| Crystal | Space group | Theory | net magnetic moment μ [μB/atom] |
|---|---|---|---|
| Sc<sub>2</sub>ZrTiAu<sub>8</sub> | I4/mmm, #139 | r2SCAN | 0.1 |